Simulation summary

Task: estimate the HSE06 on r²SCAN geometries result for a Zn atom (bonded to 4 O at 1.91 to 2.09 Å) in amorphous InGaZnO₄ quenched at 270 K/ps (defect-free, quenched sample 5) (remark: such values missed their lab check; a learned potential made the glass).
Answer: zinc-67 quadrupolar coupling C_Q 25.0 MHz